Within HISS, the O interstitial at the SiO2/Si0.5Ge0.5(001) interface (Si0.5Ge0.5 strained to Si) (0.3 Å into the amorphous SiO2 from interface 1, bonded to 2 Si at charge 0, bonded to 2 Si at charge -2) (remark: one site in one model; a metastable level in HSE06; its rebonding leaves an atom further out short of a bond; the same calculation in HSE06 missed its lab check) is found to have a trap energy E_T − E_V for the -1/-2 transition, with respect to the Si0.5Ge0.5 valence band of 0.97 eV. interstitial H near the interface of HfO2/SiO2 on Si0.5Ge0.5(001) strained to Si (0.6 Å into the amorphous SiO2 from interface 1, the upper (001) face of Si0.5Ge0.5 against SiO2, bonded to 1 Ge + 1 Si at charge +1, bonded to 1 Si at charge -1) was studied in r²SCAN (remark: one site in one model; its rebonding leaves an atom further out short of a bond; its depth differs with its charge; the same calculation in HSE06 missed its lab check), where its trap energy E_T − E_V for the +1/0 transition, with respect to the Si0.5Ge0.5 valence band equals 0.01 eV.